Computed values

| Formula | Symmetry | Case | Method | Result |
|---|---|---|---|---|
| Hf2Nb3Pt | R-3m | - | r2SCAN+SOC | density of states within about 0.2 eV of the Fermi level 0.691 states/eV per atom |
| Nb-Pt compound NbPt | Pmma | uniaxial strain ε = +1.6% along [001] | r2SCAN meta-GGA | density of states within about 0.2 eV of the Fermi level 0.837 states/eV per atom; mean Fermi velocity 4.144 10⁵ m/s; energy relative to the unstrained cell 3.941 meV/atom; uniaxial stress, positive in tension 4.852 GPa |